Calculations on skippenite (Bi2Se2Te) (R-3m) with r2SCAN+D3(BJ) yield a cell length a of 4.234 angstrom, a lattice parameter c of 29.79 angstrom, a ρ_calc of 7.578 g/cc, a nearest-neighbor distance averaged over all atoms of 2.942 angstrom and an average layer spacing d_avg of 9.931 angstrom. In experiments on it, a = 4.183, c = 29.137 Å (tetradymite-type) and the density is 7.94 g/cm³ (skippenite, calculated from X-ray cell).
Calculations on silicon-site aluminum (Al_{Si}) in ordered Sn0.5Si0.5O2 (Cmmm) (1 in 4) with GGA-PBEsol yield a cell length a of 6.334 angstrom, a length of lattice vector b of 6.456 angstrom, a lattice parameter c of 2.979 angstrom, a doped-site bond distance d_avg, averaged over the 6 nearest neighbours of 1.933 angstrom and a change in average atomic volume of 2.003 %.